Q: What does SevenNet-l3i5+D3(BJ) (machine-learned potential) give for HgIn4As4Se (R3m) (remark: without LO-TO splitting)?
A: The highest Γ-point phonon frequency is 215 cm^-1.